First-principles data

evGW0@r2SCAN predicts that monoclinic Zr₄Se₂TeS₅ (Cm) has a calculated band gap E_g of 1.11 eV.

PBEsol gives orthorhombic KAg₃ZrSe₂S₂ (Cmm2) (+3% biaxial (001) strain at constant perpendicular cell length) a calculated lowest direct bandgap of 1.667 eV.